Simulation summary

Crystal	System	Method	Remark	ΔBE_final(Zn 2p3/2) vs. substrate peak [eV]
hydroxylated (0001) surface of wurtzite ZnO with 5.6 bridging OH groups per nm²	surface Zn atom (bonded to 3 O, and to Cl of the adsorbate; 1.3 Å below the adsorbate-free surface's top heavy atom) beside intact adsorbed AlCl3, adsorbed at a surface density of 0.92 × 10¹⁴ per cm²	r2SCAN ΔSCF on r2SCAN+rVV10 geometries	its lab check passed, but had no case like this; the slab has an unscreened polarization field; partly dissociated, with a bond stretched by over 18%; at best metastable, as a reacted form is lower; a bond of the surface opens	0.08